Calculated properties

Compound, Symmetry, Method, Remark, Result
"ZnF2(110) [P4_2/mnm] deposited on Ge(110) [Fd-3m], fit 2", -, r2SCAN+rVV10, -, work of separation W_sep 1.09 J/m^2; closest atomic contact across the interface 1.92 Å; interface dipole Δ 0.794 eV
Si3Ge(112) [P-4m2] [diamond structure (110)] deposited on MgSiN2(010) [Pna2_1], -, r2SCAN+rVV10, -, work of separation W_sep 2.19 J/m^2; closest atomic contact across the interface 1.76 Å; interface dipole Δ 1.47 eV
Si0.125Ge0.875–Si0.875Sn0.125 heterointerface grown on Si0.375Ge0.625(001), -, HSE06+SOC, -, ΔEc (Si0.875Sn0.125 relative to Si0.125Ge0.875) -0.433 eV; ΔEv (Si0.125Ge0.875 relative to Si0.875Sn0.125) 0.428 eV; calculated Eg(Si0.125Ge0.875) 0.834 eV; calculated Eg(Si0.875Sn0.125) 0.830 eV
HfO2(11-1) [P2_1/c] deposited on Y2SiO5(10-1) [C2/c], -, r2SCAN+rVV10, -, work of separation W_sep 1.65 J/m^2; closest atomic contact across the interface 2.05 Å; interface dipole Δ 0.360 eV
Sr2BeSi2O7, C2/c, DFT-r2SCAN, -, lattice mismatch strain with Si(001) at the best simple match 9.5 %
CuAlO2(01-12) [R-3m]/SiGe(110) [F-43m] heterojunction, -, r2SCAN+rVV10 with HSE06 band edges, -, ΔEv (CuAlO2 relative to SiGe) -1.47 eV; ΔEc (CuAlO2 relative to SiGe) 1.02 eV
MoSe2(0001) [P6_3/mmc] deposited on Ga2AsP(001) [P-4m2] [zincblende (100)], -, r2SCAN+rVV10, -, work of separation W_sep 0.326 J/m^2; closest atomic contact across the interface 2.96 Å; interface dipole Δ -0.247 eV
NdSe(100) [Fm-3m] on a GaSb(110) [F-43m] substrate, -, r2SCAN+rVV10 with HSE06 band edges, this method failed a lab check: a barrier's change between two metals on one substrate; 4f levels left out, Schottky barrier height for electrons 0.781 eV; Schottky barrier height for holes -0.166 eV
R-3 Pd20Te7(11-20) on Fm-3m Cu(100), -, r2SCAN+rVV10, -, work of separation W_sep 2.82 J/m^2; closest atomic contact across the interface 2.51 Å; interfacial contact potential 0.294 eV
SrO(100) [Fm-3m] deposited on Tm2O2S(01-11) [P-3m1], -, r2SCAN+rVV10, -, work of separation W_sep 0.912 J/m^2; closest atomic contact across the interface 2.33 Å; interface dipole Δ -1.62 eV
In(110) [I4/mmm] deposited on BiOF(001) [P4/nmm], -, r2SCAN+rVV10, this method failed a lab check: work of separation, work of separation W_sep 0.389 J/m^2
amorphous Zr0.6Ca0.4O0.97N0.42 on 4H-SiC, -, r2SCAN with hybrid band edges, a learned potential made the glass; this method failed a lab check: barrier for electrons, electron injection barrier 0.107 eV